{"compound": "Cs4Ti3S14", "space_group": "C2/c", "method": "r2SCAN+rVV10", "bulk over shear modulus": 1.99, "longitudinal sound speed [km/s]": 3.35, "transverse sound speed [km/s]": 1.84, "mean sound speed [km/s]": 2.05, "Debye temperature [K]": 204, "minimum lattice thermal conductivity [W/(m K)]": 0.44}
{"compound": "BaVO3Cl", "space_group": "Pnma", "method": "DFT-r2SCAN", "bulk over shear modulus": 2.10, "longitudinal sound speed [km/s]": 4.62, "transverse sound speed [km/s]": 2.49, "mean sound speed [km/s]": 2.78, "Debye temperature [K]": 322, "minimum lattice thermal conductivity [W/(m K)]": 0.81}
{"compound": "V5GaB2", "space_group": "I4/mcm", "method": "DFT-r2SCAN", "remark": "metallic, and in good metals electrons carry most of the heat", "bulk over shear modulus": 1.39, "longitudinal sound speed [km/s]": 8.21, "transverse sound speed [km/s]": 4.98, "mean sound speed [km/s]": 5.50, "Debye temperature [K]": 727, "minimum lattice thermal conductivity [W/(m K)]": 2.0}
{"compound": "YPd3Zn9", "space_group": "C2/m", "method": "DFT-r2SCAN", "remark": "metallic, and in good metals electrons carry most of the heat", "bulk over shear modulus": 2.55, "longitudinal sound speed [km/s]": 4.57, "transverse sound speed [km/s]": 2.32, "mean sound speed [km/s]": 2.60, "Debye temperature [K]": 310, "minimum lattice thermal conductivity [W/(m K)]": 0.82}